DFT results

## Sm3Co11B4 (P6/mmm)
r²SCAN results
5d orbital population per Sm atom (occupied states): 2.4
occupied Sm 5d band center relative to the Fermi level: -2.87 eV
3d orbital population per Co atom (occupied states): 7.8
occupied Co 3d band center relative to the Fermi level: -2.41 eV
2p orbital population per B atom (occupied states): 2.6
occupied B 2p band center relative to the Fermi level: -3.96 eV